Calculations on monoclinic NiP$_2$Se$_7$ (C2/c) with r²SCAN+rVV10 yield an energy of formation of -0.04 eV per atom.

Calculations on Sc2TiAl (P3m1) with r2SCAN meta-GGA yield an energy of formation of -0.26 eV per atom.

With r2SCAN meta-GGA, we obtain for cubic Be$_{13}$Si$_2$P$_6$ (I$\bar{4}$3m) an energy of formation of -0.15 eV per atom.

With r2SCAN meta-GGA, we obtain for hexagonal Ni$_3$Ba$_3$As$_4$ (P$\bar{6}$2m) an energy of formation of -0.68 eV per atom.

With r²SCANh, we obtain for orthorhombic AgSbTeO$_6$ (Imma) an energy of formation of -1.06 eV per atom.

With r2SCAN meta-GGA, we obtain for monoclinic Nb$_5$Si$_2$ (C2/m) an energy of formation of -0.29 eV per atom.

Calculations on hexagonal MnTi$_2$Sc (P6$_3$/mmc) with r2SCAN meta-GGA yield an energy of formation of 0.14 eV per atom.

With r2SCAN meta-GGA, we obtain for orthorhombic Ni$_3$EuSm$_4$C (Cmcm) an energy of formation of -0.26 eV per atom.

In experiments on CaSi2 (C12, R-3m), the formation enthalpy is -151 kJ/mol (298 K). Calculations on 3R-CaSi2 (R-3m) with r²SCAN+rVV10 yield an energy of formation of -0.44 eV per atom.

Calculations on orthorhombic Al$_2$ZnSiN$_4$ (Cmc2$_1$) (spin-restricted) with r2SCAN meta-GGA yield an energy of formation of -1.27 eV per atom.

Calculations on orthorhombic NiCu$_3$S$_5$ (Cmcm) with r²SCAN+rVV10 yield an energy of formation of -0.29 eV per atom.

With r2SCAN meta-GGA, we obtain for monoclinic TaFeO$_4$ (Cm) an energy of formation of -2.35 eV per atom.

With r2SCAN meta-GGA, we obtain for orthorhombic BiNiY (Pnma) an energy of formation of -0.59 eV per atom.

With r2SCAN meta-GGA, we obtain for orthorhombic Au$_4$TiLa$_2$O$_2$ (Cmce) (spin-restricted) an energy of formation of -1.62 eV per atom.

With r²SCAN+U+rVV10, we obtain for tetragonal ThCoCl$_6$ (P4$_2$/mcm) an energy of formation of -1.80 eV per atom.

Calculations on MgFeIn4O8 (P2221) with r²SCAN+U yield an energy of formation of -1.99 eV per atom.

With r²SCAN+rVV10, we obtain for monoclinic SnTiSc$_2$O$_6$ (P2$_1$/m) an energy of formation of -3.19 eV per atom.

With r²SCAN+rVV10, we obtain for orthorhombic TaO$_5$N (Cmce) an energy of formation of -1.65 eV per atom.

When AlO2H (boehmite, Cmcm) is measured, the formation enthalpy is -990.4 kJ/mol (298.15 K). Calculations on orthorhombic AlO$_2$H (Pmn2$_1$) with HSE06 hybrid DFT yield an energy of formation of -2.36 eV per atom.

With r²SCAN+U, we obtain for monoclinic Fe$_{22}$Zn$_7$O$_{40}$ (Cm) an energy of formation of -1.69 eV per atom.

Calculations on monoclinic Mo$_4$AlN$_5$ (Cm) with r2SCAN meta-GGA yield an energy of formation of -0.54 eV per atom.

Calculations on rhombohedral AsF$_5$ (R32) with r²SCAN+rVV10 yield an energy of formation of -2.23 eV per atom.

Calculations on orthorhombic Ni$_3$CaSe$_4$ (Cmcm) with r2SCAN meta-GGA yield an energy of formation of -0.78 eV per atom.

Calculations on ScMoSbO6 (P-1) with r2SCAN meta-GGA yield an energy of formation of -2.41 eV per atom.